3-atom Co cluster on TiN(111) terminated by a complete NH layer at the positions of the next N layer, putative global minimum, unreacted with the surface by RPBE (remark: the same calculation in r2SCAN+rVV10 missed its lab check; an idealized termination) → binding energy per atom against isolated adatoms (positive if bound) 0.68 eV, energy per atom relative to the bulk metal 1.29 eV, binding energy per atom against free atoms (positive if bound) 3.07 eV
a 2-atom Ta cluster on bare Si(100), with buckled dimers (p(2×2)), lowest form found, unreacted with the surface by rev-vdW-DF2 (remark: the same calculation in r2SCAN+rVV10 missed its lab check; may include a change of the surface itself; rests on an intact structure that is metastable against reacting with the surface) → binding energy per atom against isolated adatoms (positive if bound) -0.20 eV, energy to detach one atom as an isolated adatom -0.40 eV, energy per atom relative to the bulk metal 1.81 eV, binding energy per atom against free atoms (positive if bound) 6.45 eV
a 2-atom Ag cluster on Ru(0001), with a full layer of H in fcc hollows, lowest form found, unreacted with the surface by DFT (PBEsol) (remark: the same calculation in r2SCAN+rVV10 missed its lab check) → binding energy per atom against isolated adatoms (positive if bound) 0.13 eV, energy to detach one atom as an isolated adatom 0.26 eV, energy per atom relative to the bulk metal 0.99 eV, binding energy per atom against free atoms (positive if bound) 2.10 eV
adsorbed Ir cluster of size n = 5 on Ta(110), putative global minimum, unreacted with the surface by DFT (PBEsol) (remark: the same calculation in r2SCAN+rVV10 missed its lab check) → binding energy per atom against isolated adatoms (positive if bound) -0.06 eV, energy to detach one atom as an isolated adatom -0.03 eV, energy per atom relative to the bulk metal -0.52 eV, binding energy per atom against free atoms (positive if bound) 8.89 eV, energy to split into adsorbed clusters of 3 and 2 atoms 0.29 eV
3-atom Au cluster on bare NiSi(010), in the setting Pnma, whose b is the shortest axis, minimum-energy geometry found, adsorbate–surface reaction allowed by RPBE (remark: the same calculation in r2SCAN+rVV10 missed its lab check; may include a change of the surface itself; it reacts with the surface, and a lower structure may well be missing; the thin slab distorts; the surface is metastable, as it has a lower form) → binding energy per atom against isolated adatoms (positive if bound) -0.08 eV, energy per atom relative to the bulk metal -0.47 eV, binding energy per atom against free atoms (positive if bound) 2.92 eV
cluster of 2 titanium atoms on a (0001)-oriented 4H-SiC substrate passivated with one H per uppermost Si atom, minimum-energy geometry found, adsorbate–surface reaction allowed by DFT (PBEsol) (remark: the same calculation in r2SCAN+rVV10 missed its lab check; it reacts with the surface, and a lower structure may well be missing) → binding energy per atom against isolated adatoms (positive if bound) 1.60 eV, energy per atom relative to the bulk metal 1.76 eV, binding energy per atom against free atoms (positive if bound) 4.06 eV
Rh_4 on clean MgO(100), putative global minimum, unreacted with the surface by r2SCAN+rVV10 (remark: this method missed its lab check) → binding energy per atom against isolated adatoms (positive if bound) 1.61 eV, energy to detach one atom as an isolated adatom 2.53 eV, energy per atom relative to the bulk metal 2.66 eV, binding energy per atom against free atoms (positive if bound) 3.13 eV, energy to split into adsorbed clusters of 2 and 2 atoms 2.86 eV
adsorbed Bi cluster of size n = 4 on Cu(100), putative global minimum, unreacted with the surface by DFT (PBEsol) (remark: the same calculation in r2SCAN+rVV10 missed its lab check) → binding energy per atom against isolated adatoms (positive if bound) 0.15 eV, energy to detach one atom as an isolated adatom 0.32 eV, binding energy per atom against free atoms (positive if bound) 3.82 eV, energy to split into adsorbed clusters of 2 and 2 atoms 0.15 eV